Within transition-state theory on HSE06-D3(BJ)//r²SCAN+rVV10, the etch step NF3(g) → F (on 1 Zn) + F (on 2 Zn) + NF (on 1 O), with the surface's Zn-O formed, and Zn-O parted (NF3 breaking its N-F bond) on clean w-ZnO(10-10) (simulation cell of 1.34 nm²) (remark: not checked against measurements; a lower path may exist) is found to have a decadic logarithm of the barrier-crossing frequency per vacant site in s⁻¹ from the gas at 1 Torr and 25 °C of -6.4, a decadic logarithm of the barrier-crossing frequency per vacant site in s⁻¹ from the gas at 1 Torr and 250 °C of -2.8, a decadic logarithm of the barrier-crossing frequency per vacant site in s⁻¹ from the gas at 1 Torr and 600 °C of -0.7, a decadic logarithm of the barrier-crossing rate constant in s⁻¹ from the adsorbed state at 25 °C of 0.3, a decadic logarithm of the barrier-crossing rate constant in s⁻¹ from the adsorbed state at 250 °C of 5.5 and a decadic logarithm of the barrier-crossing rate constant in s⁻¹ from the adsorbed state at 600 °C of 8.3.
Within transition-state theory on rev-vdW-DF2//r²SCAN+rVV10, the reaction Cr(CO)6 → Cr(CO)5* + CO (neutral ligand's displacement) on hydroxylated α-Al2O3(0001), with 15.3 bridging OH per nm² (1.37 nm² cell) (remark: not checked against measurements; the saddle may be that of another motion) is found to have a log10 of the number of barrier crossings per second per free site from the gas at 1 Torr, 100 °C of -15.8, a log10 of the number of barrier crossings per second per free site from the gas at 1 Torr, 200 °C of -12.0, a log10 of the number of barrier crossings per second per free site from the gas at 1 Torr, 300 °C of -9.5, a log10 of the number of barrier crossings per second per free site from the gas at 1 Torr, 400 °C of -7.7, a log k (base 10, s⁻¹) referenced to the adsorbed state, T = 100 °C of -8.3 and a log k (base 10, s⁻¹) referenced to the adsorbed state, T = 200 °C of -3.7.
Within transition-state theory on rev-vdW-DF2//r²SCAN+rVV10, the reaction Al(CH3)3(g) → Al(CH3)2* + CH3* (dissociative adsorption) at two atoms of one trimer (bare As and bare As) on InAs (111)B (clean, 2x2 reconstruction) (A = 1.92 nm² per surface cell) (remark: r2SCAN+rVV10 missed its lab check on barriers) is found to have a log10 of the number of barrier crossings per second per free site from the gas at 1 Torr, 400 °C of -5.1, a log10 of the number of barrier crossings per second per free site from the gas at 1 Torr, 550 °C of -4.1, a log10 of the number of barrier crossings per second per free site from the gas at 1 Torr, 700 °C of -3.4, a log k (base 10, s⁻¹) referenced to the adsorbed state, T = 400 °C of 3.1, a log k (base 10, s⁻¹) referenced to the adsorbed state, T = 550 °C of 4.8 and a log k (base 10, s⁻¹) referenced to the adsorbed state, T = 700 °C of 6.0.
Within transition-state theory on ωB97M-V//r²SCAN+rVV10 with a CCSD(T) cluster correction, the reaction H(g) + CH3* → CH4(g) (abstraction by a radical) at a surface Si atom at a step's edge on stepped 4H-SiC(000-1) surface with bilayer steps, H-terminated except at the reaction site (adjacent Si-H group, surface supercell of 2.62 nm²) (remark: r2SCAN+rVV10 missed its lab check on barriers) is found to have a log10 of the number of barrier crossings per second per free site from the gas at 1 Torr, 1100 °C of 1.5, a log10 of the number of barrier crossings per second per free site from the gas at 1 Torr, 1350 °C of 2.2 and a log10 of the number of barrier crossings per second per free site from the gas at 1 Torr, 1600 °C of 2.6.
The reaction O-SiMeCl2* + NH3 → O-SiMeCl(NH2)* + HCl (co-reactant's ligand exchange; following O-H* + SiMeCl3 → O-SiMeCl2* + HCl; the grafted Si is bonded to one O of the surface) on α-cristobalite SiO2(101) with 4.9 single silanols per nm² (1.63 nm² cell) was studied in transition-state theory on RPBE//r²SCAN+rVV10 (remark: r2SCAN+rVV10 missed its lab check on barriers), where its log10 of the number of barrier crossings per second per free site from the gas at 1 Torr and 100 °C equals -8.9, its log10 of the number of barrier crossings per second per free site from the gas at 1 Torr and 200 °C equals -6.9, its log10 of the number of barrier crossings per second per free site from the gas at 1 Torr and 300 °C equals -5.5, its log10 of the number of barrier crossings per second per free site from the gas at 1 Torr and 400 °C equals -4.6, its decadic logarithm of the unimolecular rate constant (s⁻¹) for reaction of the adsorbed complex at 100 °C equals -3.5 and its decadic logarithm of the unimolecular rate constant (s⁻¹) for reaction of the adsorbed complex at 200 °C equals -0.5.
Within transition-state theory on HSE06-D3(BJ)//r²SCAN+rVV10, the etch step Cl2(g) → Cl (held as an anion, near the surface but with no covalent bond to it) + Cl (on its neighbour Si), with the surface's Si-Si parted (the first reaction of Cl2 near the Si-Si back bond of (*Si)2(*SiH)SiCl) on Si(100)-(2×1), with one H on each dimer atom (1.18 nm² cell) (remark: r2SCAN+rVV10 missed its lab check on barriers; a lower path may exist; a structure isn't fully relaxed; another bond may react more easily) is found to have a common logarithm of the reaction frequency per free site in s⁻¹ at 25 °C, gas supplied at 1 Torr of -6.6, a common logarithm of the reaction frequency per free site in s⁻¹ at 250 °C, gas supplied at 1 Torr of -2.6, a common logarithm of the reaction frequency per free site in s⁻¹ at 600 °C, gas supplied at 1 Torr of -0.3, a common logarithm of the elementary-step rate constant in s⁻¹ at 25 °C, referenced to the adsorbed state of -1.4, a common logarithm of the elementary-step rate constant in s⁻¹ at 250 °C, referenced to the adsorbed state of 4.4 and a common logarithm of the elementary-step rate constant in s⁻¹ at 600 °C, referenced to the adsorbed state of 7.5.
Within transition-state theory on r²SCAN+rVV10, the etch step (*Ge)2(*GeH)Ge(SH) + HBr(g) → (*Ge)2GeBr(SH) + *GeH2 (HBr breaking the Ge-Ge dimer bond) on Ge(100)-(2×1):H,SH in which every dimer carries one SH and one H and every SH sits on the same side of the row (site atom Ge initially bonded to S (2.26 Å) and three Ge (2.45, 2.46, 2.50 Å), 1.28 nm² supercell) (remark: this method missed its lab check on barriers; a lower path may exist) is found to have a common logarithm of the reaction frequency per free site in s⁻¹ at 25 °C, gas supplied at 1 Torr of -11.3, a common logarithm of the reaction frequency per free site in s⁻¹ at 250 °C, gas supplied at 1 Torr of -5.2, a common logarithm of the reaction frequency per free site in s⁻¹ at 600 °C, gas supplied at 1 Torr of -1.9, a common logarithm of the elementary-step rate constant in s⁻¹ at 25 °C, referenced to the adsorbed state of -6.7, a common logarithm of the elementary-step rate constant in s⁻¹ at 250 °C, referenced to the adsorbed state of 1.7 and a common logarithm of the elementary-step rate constant in s⁻¹ at 600 °C, referenced to the adsorbed state of 6.3.
Within transition-state theory on r²SCAN+rVV10, the reaction O-H* + Si2Cl6 → O-Si(SiCl3)Cl2* + HCl (first ligand exchange; SiCl3 = trichlorosilyl) on hydroxylated rutile SnO2(110) at terminal and bridging OH coverages of 4.7 and 4.7 per nm² (A = 1.29 nm² per surface cell) (remark: this method missed its lab check on barriers; a barrierless path may exist; sensitive to the slab's thickness) is found to have a log10 of the number of barrier crossings per second per free site from the gas at 1 Torr, 100 °C of 0.2, a log10 of the number of barrier crossings per second per free site from the gas at 1 Torr, 200 °C of 0.0, a log10 of the number of barrier crossings per second per free site from the gas at 1 Torr, 300 °C of -0.1, a log10 of the number of barrier crossings per second per free site from the gas at 1 Torr, 400 °C of -0.1, a log k (base 10, s⁻¹) referenced to the adsorbed state, T = 100 °C of 6.5 and a log k (base 10, s⁻¹) referenced to the adsorbed state, T = 200 °C of 7.6.
The reaction O-ZnMe* + H2O → O-Zn(OH)* + CH4 (co-reactant's ligand exchange; following O-H* + ZnMe2 → O-ZnMe* + CH4; the grafted Zn is bonded to one O and one OH of the surface) on hydroxylated bixbyite In2O3(111) with 3.4×10¹⁴ cm⁻² bridging OH groups (A = 1.78 nm² per surface cell) was studied in transition-state theory on r²SCAN+rVV10 (remark: this method missed its lab check on barriers), where its log10 of the number of barrier crossings per second per free site from the gas at 1 Torr, 300 °C equals 0.0, its log10 of the number of barrier crossings per second per free site from the gas at 1 Torr, 400 °C equals 0.3, its log k (base 10, s⁻¹) referenced to the adsorbed state, T = 100 °C equals -3.8, its log k (base 10, s⁻¹) referenced to the adsorbed state, T = 200 °C equals -0.3, its log k (base 10, s⁻¹) referenced to the adsorbed state, T = 300 °C equals 1.9 and its log k (base 10, s⁻¹) referenced to the adsorbed state, T = 400 °C equals 3.5.
The etch step CF4(g) → CF3 (on 3 W) + F (on 1 W) (CF4 breaking its C-F bond) on WC(0001)-W termination, bare (surface area of 0.88 nm² per cell) was studied in transition-state theory on rev-vdW-DF2//r²SCAN+rVV10 (remark: not checked against measurements), where its common logarithm of the reaction frequency per free site in s⁻¹ at 25 °C, gas supplied at 1 Torr equals -14.8, its common logarithm of the reaction frequency per free site in s⁻¹ at 250 °C, gas supplied at 1 Torr equals -6.8, its common logarithm of the reaction frequency per free site in s⁻¹ at 600 °C, gas supplied at 1 Torr equals -2.2 and its common logarithm of the elementary-step rate constant in s⁻¹ at 25 °C, referenced to the adsorbed state equals -6.7.
Within transition-state theory on RPBE//r²SCAN+rVV10, the etch step CH2F2(g) → CH2F (on 1 O) + F (on 2 Ga), with the surface's O-Ga formed (CH2F2 breaking its C-F bond) on bare (010) surface of β-Ga2O3 (simulation cell of 1.37 nm²) (remark: not checked against measurements; the surface is metastable, as it has a lower form) is found to have a decadic logarithm of the barrier-crossing frequency per vacant site in s⁻¹ from the gas at 1 Torr and 25 °C of -19.9, a decadic logarithm of the barrier-crossing frequency per vacant site in s⁻¹ from the gas at 1 Torr and 250 °C of -10.9 and a decadic logarithm of the barrier-crossing frequency per vacant site in s⁻¹ from the gas at 1 Torr and 600 °C of -5.9.
Within transition-state theory on HSE06-D3(BJ)//r²SCAN+rVV10, the reaction NH3(g) + CH3* → NH2* + CH4(g) (exchange with a surface group; the molecule's H atom bonds to the surface group's C atom, and the rest of the molecule stays on the surface) at a surface Ga atom on otherwise H-covered GaN(0001) surface at +3.0% biaxial in-plane strain (H on 3 of every 4 surface atoms, including a neighbouring Ga, 1.11 nm² slab cell) (remark: not checked against measurements) is found to have a log10 of the number of barrier crossings per second per free site from the gas at 1 Torr, 700 °C of 3.8, a log10 of the number of barrier crossings per second per free site from the gas at 1 Torr, 900 °C of 3.6, a log10 of the number of barrier crossings per second per free site from the gas at 1 Torr, 1100 °C of 3.4, a log k (base 10, s⁻¹) referenced to the adsorbed state, T = 700 °C of 5.5, a log k (base 10, s⁻¹) referenced to the adsorbed state, T = 900 °C of 6.8 and a log k (base 10, s⁻¹) referenced to the adsorbed state, T = 1100 °C of 7.7.
The ligand transfer F* + AlCl(CH3)2 → Cl* + AlF(CH3)2, which hands Cl to a top Si atom (originally bonded to 3 N and 1 F) on β-Si3N4(0001) with 6.0 F and 6.0 NH per nm² (1.50 nm² cell) was studied in transition-state theory on rev-vdW-DF2//r²SCAN+rVV10 (remark: r2SCAN+rVV10 missed its lab check on barriers; a higher saddle may lie on the way), where its common logarithm of the reaction frequency per free site in s⁻¹ at 150 °C, gas supplied at 1 Torr equals -9.3, its common logarithm of the reaction frequency per free site in s⁻¹ at 250 °C, gas supplied at 1 Torr equals -7.6, its common logarithm of the reaction frequency per free site in s⁻¹ at 350 °C, gas supplied at 1 Torr equals -6.4, its common logarithm of the elementary-step rate constant in s⁻¹ at 150 °C, referenced to the adsorbed state equals -5.0, its common logarithm of the elementary-step rate constant in s⁻¹ at 250 °C, referenced to the adsorbed state equals -1.7 and its common logarithm of the elementary-step rate constant in s⁻¹ at 350 °C, referenced to the adsorbed state equals 0.4.
Within transition-state theory on RPBE//r²SCAN+rVV10, the reaction PH3(g) + Cl* → PH2* + HCl(g) (exchange with a surface group; the molecule's H atom bonds to the surface group's Cl atom, and the rest of the molecule stays on the surface) at a surface In atom on otherwise clean InSb(110) (a neighbouring Sb bears H, 1.80 nm² cell) (remark: not checked against measurements; the barrier may be largely the molecule's release from another site; the products lie above the transition state; the saddle may be that of another motion) is found to have a log10 of the number of barrier crossings per second per free site from the gas at 1 Torr, 300 °C of -5.2, a log10 of the number of barrier crossings per second per free site from the gas at 1 Torr, 400 °C of -3.9, a log10 of the number of barrier crossings per second per free site from the gas at 1 Torr, 500 °C of -2.9, a log k (base 10, s⁻¹) referenced to the adsorbed state, T = 300 °C of 3.5 and a log k (base 10, s⁻¹) referenced to the adsorbed state, T = 400 °C of 4.9.
Within transition-state theory on r²SCAN+rVV10, the etch step (*NH)(*O)SiF2 + HF(g) → (*NH)SiF3 + *OH (HF breaking the Si-O back bond, with a neighbouring group of the surface as the proton's relay; once the site has reacted with 1 HF) on non-crystalline Si2N2O with functional groups at areal densities of 1.7 nm⁻² (NH2), 3.4 nm⁻² (OH) and 3.4 nm⁻² (NH) (at the Si (initially F 1.58/1.60 Å, O 1.62 Å, N 1.68 Å) where the 1.62 Å bond breaks, 1.18 nm² cell area) (remark: this method missed its lab check on barriers; a higher saddle may lie on the way; its edge-sharing tetrahedra may be unusually reactive; one patch of a glass that a learned potential made; one site of one small amorphous model; the surface is metastable, as it has a lower form) is found to have a decadic logarithm of the barrier-crossing frequency per vacant site in s⁻¹ from the gas at 1 Torr and 250 °C of 1.1, a decadic logarithm of the barrier-crossing frequency per vacant site in s⁻¹ from the gas at 1 Torr and 600 °C of 1.4, a decadic logarithm of the barrier-crossing rate constant in s⁻¹ from the adsorbed state at 25 °C of -6.1, a decadic logarithm of the barrier-crossing rate constant in s⁻¹ from the adsorbed state at 250 °C of 1.7 and a decadic logarithm of the barrier-crossing rate constant in s⁻¹ from the adsorbed state at 600 °C of 5.8.
The reaction SiH3CH3(g) + H* → SiH2CH3* + H2(g) (exchange with a surface group; the two bonds swap partners) at a surface Sn atom next to Ge on H-covered Ge(001)-2×1 (2.56 nm² cell) was studied in transition-state theory on ωB97M-V//r²SCAN+rVV10 with a CCSD(T) cluster correction (remark: not checked against measurements; a lower path may exist), where its log10 of the number of barrier crossings per second per free site from the gas at 1 Torr, 300 °C equals -16.4, its log10 of the number of barrier crossings per second per free site from the gas at 1 Torr, 400 °C equals -13.5, its log10 of the number of barrier crossings per second per free site from the gas at 1 Torr, 500 °C equals -11.4, its log k (base 10, s⁻¹) referenced to the adsorbed state, T = 300 °C equals -8.7, its log k (base 10, s⁻¹) referenced to the adsorbed state, T = 400 °C equals -5.6 and its log k (base 10, s⁻¹) referenced to the adsorbed state, T = 500 °C equals -3.2.
Within transition-state theory on r²SCAN+rVV10, the reaction PH3(g) → PH2* + H* (dissociative adsorption; PH2 goes to the Ga atom and H to the As atom) at two top atoms that face each other across a trough (bare Ga and bare As) on clean (110)-oriented GaAs surface (A = 1.35 nm² per surface cell) (remark: this method missed its lab check on barriers) is found to have a log10 of the number of barrier crossings per second per free site from the gas at 1 Torr, 400 °C of 3.3, a log10 of the number of barrier crossings per second per free site from the gas at 1 Torr, 550 °C of 3.2, a log10 of the number of barrier crossings per second per free site from the gas at 1 Torr, 700 °C of 3.1, a log k (base 10, s⁻¹) referenced to the adsorbed state, T = 400 °C of 7.9, a log k (base 10, s⁻¹) referenced to the adsorbed state, T = 550 °C of 8.7 and a log k (base 10, s⁻¹) referenced to the adsorbed state, T = 700 °C of 9.3.
Within transition-state theory on rev-vdW-DF2//r²SCAN+rVV10, the etch step CH3Cl(g) → CH3 (on 3 Ni) + Cl (on 3 Ni) (CH3Cl breaking its C-Cl bond) on bare Ni(111) (0.83 nm² cell) (remark: not checked against measurements) is found to have a common logarithm of the reaction frequency per free site in s⁻¹ at 25 °C, gas supplied at 1 Torr of 2.4, a common logarithm of the reaction frequency per free site in s⁻¹ at 250 °C, gas supplied at 1 Torr of 2.7, a common logarithm of the reaction frequency per free site in s⁻¹ at 600 °C, gas supplied at 1 Torr of 3.1, a common logarithm of the elementary-step rate constant in s⁻¹ at 25 °C, referenced to the adsorbed state of 5.6, a common logarithm of the elementary-step rate constant in s⁻¹ at 250 °C, referenced to the adsorbed state of 8.8 and a common logarithm of the elementary-step rate constant in s⁻¹ at 600 °C, referenced to the adsorbed state of 10.7.
Within transition-state theory on HSE06-D3(BJ)//r²SCAN+rVV10, the reaction NH3(g) → NH2* + H* (dissociative adsorption; NH2 goes to the Ga atom and H to the Sb atom) at two bonded surface atoms (bare Ga and bare Sb) on clean GaSb(110) (1.58 nm² cell) (remark: r2SCAN+rVV10 missed its lab check on barriers) is found to have a log10 of the number of barrier crossings per second per free site from the gas at 1 Torr, 400 °C of -3.7, a log10 of the number of barrier crossings per second per free site from the gas at 1 Torr, 550 °C of -2.4, a log10 of the number of barrier crossings per second per free site from the gas at 1 Torr, 700 °C of -1.5, a log k (base 10, s⁻¹) referenced to the adsorbed state, T = 400 °C of -1.7, a log k (base 10, s⁻¹) referenced to the adsorbed state, T = 550 °C of 1.1 and a log k (base 10, s⁻¹) referenced to the adsorbed state, T = 700 °C of 3.1.
Within transition-state theory on RPBE//r²SCAN+rVV10, the etch step NF3(g) → F (on 1 W) + NF2 (on 1 O) (NF3 breaking its N-F bond) on uncovered monoclinic WO3 (001) (surface area of 1.08 nm² per cell) (remark: not checked against measurements) is found to have a common logarithm of the reaction frequency per free site in s⁻¹ at 25 °C, gas supplied at 1 Torr of -19.0, a common logarithm of the reaction frequency per free site in s⁻¹ at 250 °C, gas supplied at 1 Torr of -10.3 and a common logarithm of the reaction frequency per free site in s⁻¹ at 600 °C, gas supplied at 1 Torr of -5.5.
The etch step CHF3(g) → CHF2 (on 3 Ti) + F (on 3 Ti) (CHF3 breaking its C-F bond) on bare TiN(111), ending in Ti (0.93 nm² cell) was studied in transition-state theory on rev-vdW-DF2//r²SCAN+rVV10 (remark: not checked against measurements; its electronic state is in doubt; r2SCAN+rVV10's magnetism here may be an artefact), where its common logarithm of the reaction frequency per free site in s⁻¹ at 25 °C, gas supplied at 1 Torr equals -1.0, its common logarithm of the reaction frequency per free site in s⁻¹ at 250 °C, gas supplied at 1 Torr equals 0.6, its common logarithm of the reaction frequency per free site in s⁻¹ at 600 °C, gas supplied at 1 Torr equals 1.8, its common logarithm of the elementary-step rate constant in s⁻¹ at 25 °C, referenced to the adsorbed state equals 7.2 and its common logarithm of the elementary-step rate constant in s⁻¹ at 250 °C, referenced to the adsorbed state equals 9.6.
Within transition-state theory on RPBE//r²SCAN+rVV10, the reaction H(g) + NH2* → NH* + H2(g) (abstraction by a radical) at a surface C atom on (110) surface of diamond covered with hydrogen except at the reaction site (adjacent C-H group, surface supercell of 1.07 nm²) (remark: r2SCAN+rVV10 missed its lab check on barriers) is found to have a log10 of the number of barrier crossings per second per free site from the gas at 1 Torr, 700 °C of 4.7, a log10 of the number of barrier crossings per second per free site from the gas at 1 Torr, 900 °C of 4.7 and a log10 of the number of barrier crossings per second per free site from the gas at 1 Torr, 1100 °C of 4.7.
The ligand transfer F* + SiCl4 → Cl* + SiFCl3, which hands Cl to a top Zr atom (originally bonded to 6 F; already with 2 Cl in place of as many F) on β-ZrF4(100) (1.54 nm² cell) was studied in transition-state theory on r²SCAN+rVV10 (remark: this method missed its lab check on barriers), where its common logarithm of the reaction frequency per free site in s⁻¹ at 150 °C, gas supplied at 1 Torr equals -11.8, its common logarithm of the reaction frequency per free site in s⁻¹ at 250 °C, gas supplied at 1 Torr equals -9.3, its common logarithm of the reaction frequency per free site in s⁻¹ at 350 °C, gas supplied at 1 Torr equals -7.7, its common logarithm of the elementary-step rate constant in s⁻¹ at 150 °C, referenced to the adsorbed state equals -6.4, its common logarithm of the elementary-step rate constant in s⁻¹ at 250 °C, referenced to the adsorbed state equals -2.9 and its common logarithm of the elementary-step rate constant in s⁻¹ at 350 °C, referenced to the adsorbed state equals -0.5.
The reaction SiH4(g) → SiH3* + H* (dissociative adsorption) at the two atoms of one dimer (bare As and bare As) on clean AlAs(001) c(4×4)β (middle dimer in the block, 1.28 nm² in-plane cell) was studied in transition-state theory on r²SCAN+rVV10 (remark: this method missed its lab check on barriers), where its log10 of the number of barrier crossings per second per free site from the gas at 1 Torr and 400 °C equals -6.8, its log10 of the number of barrier crossings per second per free site from the gas at 1 Torr and 550 °C equals -4.9, its log10 of the number of barrier crossings per second per free site from the gas at 1 Torr and 700 °C equals -3.5 and its decadic logarithm of the unimolecular rate constant (s⁻¹) for reaction of the adsorbed complex at 400 °C equals 0.4.
The ligand transfer F* + Zn(CH3)2 → CH3* + ZnF(CH3), which hands CH3 to a top Al atom (originally bonded to 4 F and 2 O) on amorphous AlOF (surface area of 1.39 nm² per cell) was studied in transition-state theory on ωB97M-V//r²SCAN+rVV10 (remark: r2SCAN+rVV10 missed its lab check on barriers; a higher saddle may lie on the way; a lower path may exist; one site of one small amorphous model; the barrier may be largely the molecule's release from another site; the products lie above the transition state; the starting site has a lower form), where its common logarithm of the reaction frequency per free site in s⁻¹ at 150 °C, gas supplied at 1 Torr equals -5.6, its common logarithm of the reaction frequency per free site in s⁻¹ at 250 °C, gas supplied at 1 Torr equals -4.4, its common logarithm of the reaction frequency per free site in s⁻¹ at 350 °C, gas supplied at 1 Torr equals -3.6, its common logarithm of the elementary-step rate constant in s⁻¹ at 150 °C, referenced to the adsorbed state equals -1.3, its common logarithm of the elementary-step rate constant in s⁻¹ at 250 °C, referenced to the adsorbed state equals 1.2 and its common logarithm of the elementary-step rate constant in s⁻¹ at 350 °C, referenced to the adsorbed state equals 3.0.
Within transition-state theory on rev-vdW-DF2//r²SCAN+rVV10, the reaction SiHCl3(g) → SiHCl2* + Cl* (dissociative adsorption; SiHCl2 goes to the P atom and Cl to the Si atom) at the two atoms of one dimer (bare Si and bare P) on hydrogen-passivated (2×1) reconstruction of the silicon (001) surface, outside the reaction site (A = 2.36 nm² per surface cell) (remark: r2SCAN+rVV10 missed its lab check on barriers) is found to have a log10 of the number of barrier crossings per second per free site from the gas at 1 Torr, 400 °C of -1.2, a log10 of the number of barrier crossings per second per free site from the gas at 1 Torr, 600 °C of -0.7, a log10 of the number of barrier crossings per second per free site from the gas at 1 Torr, 800 °C of -0.4, a log10 of the number of barrier crossings per second per free site from the gas at 1 Torr, 1000 °C of -0.1, a log k (base 10, s⁻¹) referenced to the adsorbed state, T = 400 °C of 7.5 and a log k (base 10, s⁻¹) referenced to the adsorbed state, T = 600 °C of 8.4.